| compound | symmetry | case | method | remark | result | observed |
|---|---|---|---|---|---|---|
| chalcopyrite cadmium tin arsenide | - | - | MACE-MPA-0 (machine-learned potential) | - | C44 19.30 GPa; isotropic Poisson ratio (VRH) 0.363; longitudinal acoustic velocity (polycrystalline average) 3.518 km s⁻¹; transverse elastic wave velocity in the polycrystal 1.633 km s⁻¹; Debye temperature from elastic constants 177.4 K | transverse speed of sound = 2.06 km/s, Debye temperature = 234 K (chalcopyrite, calorimetric, 0 K value, low-temperature specific heat) |
| Ta4GaGeC2 | Amm2 | - | r²SCAN | - | volume 14.2 A^3/atom | - |
| Hg7ZnTe8 | Pm | - | HSE06 | - | calculated gap between the highest occupied and lowest unoccupied levels 0.093 eV | - |
| V3W6Cr2 | C2/m | (110) surface, 12.7 Å film | r²SCAN | - | mean NN distance 2.546 Å; slab thickness d between the centres of the outermost atoms 11.73 Å; shortest nearest-neighbor distance 2.366 Å | - |
| MgLa2YO | P4/mmm | - | r²SCAN+SOC | - | N(E) within ~0.4 eV of EF 0.805 states/eV per atom | - |
| InGa2AlP4 | I-4 | Zn substituting for Al, 1 in 5 | HSE06 | - | calculated largest spacing between adjacent energy levels near the Fermi level 2.263 eV; calculated gap between the highest occupied and lowest unoccupied levels 0.000 eV | - |
| Sc4PtCu2Al | R-3m | nickel substituting for copper, 1 of 8 replaced | MS-PBEl | doubtful: it includes the strain energy of another functional's geometry | substitutional energy -0.22 eV | - |
| Pb2SeTe | Pm | bismuth substituting for tellurium (site 3 of 3), 1 of 6 replaced | r²SCAN | - | substitutional energy 1.60 eV | - |
| tin sesquioxide | R-3 | - | LDA | - | 50th-percentile optical transition energy 5.697 eV | - |
| Sr2PtNiO6 | R-3 | sodium substituting for strontium, 1 of 6 replaced | r²SCAN | - | N(E) within ~0.4 eV of EF 0.581 states/eV per atom | - |
| Ba2CuO3 | Immm | molybdenum substituting for copper, 1 of 5 replaced | HSE06 | doubtful: it includes the strain energy of another functional's geometry | substitutional energy -3.05 eV | - |
| CaMgAg5 | I-4m2 | (100) surface, 10.6 Å thick film | r²SCAN | - | WF 3.97 eV | - |
| hydrophilite (calcium chloride) | - | sodium substituting for calcium, 1 of 8 replaced | PBEsol | - | a 6.345 Å; b-axis length 6.346 Å; c-axis length 4.127 Å; average distance from the dopant site to its 6 nearest neighbors 2.763 Å; lattice volume change on a per-atom basis 0.302 % | - |
| CaAuAs | P63mc | (11-20) surface, 11.0 Å film | PBEsol | - | E_surf 0.79 J/m^2 | - |
| H-type lanthanum disilicate | P-1 | neutral silicon-site vacancy (site 1 of 4), 44-atom supercell, referenced to the pure elements | LDA | doubtful: it includes the strain energy of another functional's geometry | ΔEf 12.00 eV | - |
| Sc2FePt | - | slab cut parallel to the (110) plane, roughly 11 Å in thickness, outermost Fe sites occupied by Cu | PBEsol | doubtful | N(E) within ~0.2 eV of EF 0.442 states/eV per atom | - |
| HfSnS3Te | Cm | neutral sulfur-site vacancy (site 6 of 6), 24-atom host supercell | rev-vdW-DF2 | - | N(E) within ~0.4 eV of EF 0.331 states/eV per atom | - |
| Ba2HfOS3 | Immm | - | r²SCAN | - | volume 24.2 A^3/atom | - |
| Hf4MoPd3 | P4/mmm | - | rev-vdW-DF2 | - | N(E) within ~0.4 eV of EF 0.860 states/eV per atom | - |
| HfZrTiS6 | Cm | 2D sheet, layer number N = 1 | rVV10 | - | E_vac − E_VBM 6.37 eV | - |
| Fe6SnSi | P4/mmm | - | OFR2 | - | N(E) within ~0.4 eV of EF 0.798 states/eV per atom; spin polarization near the Fermi level -24.15 %; maximum local spin moment 2.632 Bohr magnetons | - |
| Hf5TiC3N3 | P3m1 | - | r²SCAN | - | N(E) within ~0.4 eV of EF 0.241 states/eV per atom | - |
| KRuTeO6 | P312 | - | PBEsol | not the ground state | transverse elastic wave velocity in the polycrystal 2.403 km s⁻¹; Debye temperature from elastic constants 320.2 K | - |
| SrRh2B2N | I4/mmm | neutral boron-site vacancy, 30-atom host supercell | PBEsol | - | N(E) within ~0.4 eV of EF 0.499 states/eV per atom | - |
| Au3Sb2 | Pbam | - | r²SCAN | - | formation energy from the elements 0.01 eV/atom | - |
| MgCu6Al | P-6m2 | neutral magnesium-on-copper antisite defect (site 2 of 2), 24-atom host supercell | AM05 | - | N(E) within ~0.4 eV of EF 0.306 states/eV per atom | - |
| CaPtSi | Pnma | (010) surface, 4.3 Å thick film | PBEsol | - | E_surf 1.01 J/m^2 | - |
| MnAl2Ge | Cmcm | - | PBEsol | - | volume 14.4 A^3/atom | - |
| Ca2Zn3In | Cm | (010) surface, 4.5 Å thick film | r²SCAN+D3(BJ)-ATM | - | WF 3.30 eV | - |
| Ta4Al2CN | P-3m1 | (11-20) surface, 7.5 Å thick film | HSE06 | - | WF 3.74 eV | - |
| Cs3K2AuAs2 | R-3m | neutral gold-on-arsenic antisite defect, 32-atom supercell, referenced to the pure elements | HSE06 | - | ΔEf 2.06 eV | - |
| CdZn3Se2Te2 | Amm2 | - | LDA | - | calculated largest spacing between adjacent energy levels near the Fermi level 0.447 eV; calculated gap between the highest occupied and lowest unoccupied levels 0.447 eV | - |